| Compound | Symmetry | Method | Remark | Magnetic moment per atom [μ_B/atom] |
|---|---|---|---|---|
| Tl2Ti2GeMoO10 | Pna21 | r2SCAN+U | - | 0.0 |
| Rb₃Au₂Br | No. 139 | DFT (r2SCAN) | - | 0.0 |
| TlCuHfS₃ | No. 62 | DFT (r2SCAN) | - | 0.0 |
| KGaV₂O₇ | No. 14 | r2SCAN+U | - | 0.0 |
| ScNbO4 | P21 | hybrid DFT (HSE06) | - | 0.0 |
| BeZnSi2P4 | I-4 | DFT (r2SCAN) | - | 0.0 |
| K₅Cu₂Cd₄W₄Te₈Cl₁₅ | No. 146 | r2SCAN+rVV10 | - | 0.0 |
| Cs₂Lu₄Ga₄Hf₄O₂₁ | No. 143 | r2SCANh | - | 0.0 |
| GeTeO₅ | No. 2 | DFT (r2SCAN) | - | 0.0 |
| CsY₇Bi₂Te₆ | No. 166 | r2SCAN+rVV10 | - | 0.0 |
| δ-GeS2 | I41/acd | r2SCAN+rVV10 | - | 0.0 |
| Dy₂RhAg | No. 225 | DFT (r2SCAN) | 4f moments left out | 0.0 |